According to PBE, a two-dimensional (2D) nanosheet of SnGe3C4 (remark: doubtful: the cell and its end members may not have kept one structure) has a mixing enthalpy ΔH_mix with respect to GeC and SnC in the same 2D structure of 42.09 meV atom⁻¹.